DFT results

According to r²SCAN+rVV10, Zn3(BO3)2 (P-1, no. 2) has an energy separation to the next conduction band at the CBM of 2.11 eV, a closest approach in energy of the top valence band to the next lower band around the VBM of 0.05 eV, a m_h* along the lightest direction of 2.19 mₑ, a highest hole effective mass in any crystal direction of 14.51 mₑ, an energy separation between the VBM and the opposite-spin valence band edge of 0.00 eV and a splitting between the top two valence bands at the VBM of 0.29 eV.
At the DFT-r2SCAN level, Ca2Sc8N9 (R-3m) shows a mean atomic volume of 12.9 Å^3/atom.
According to r²SCAN+rVV10, YZnAsO (P4/nmm, no. 129) has a density ρ of 5.99 g cm⁻³, an energy above the lowest-energy combination of other phases of -39 meV atom⁻¹ and a cohesive energy (E_coh) of 5.04 eV atom⁻¹.
According to DFT-r2SCAN, a neutral Cu vacancy (V_{Cu}) in K2CuBi (Cmcm, no. 63) has a change in total cell magnetization due to one vacancy of 1 Bohr magnetons.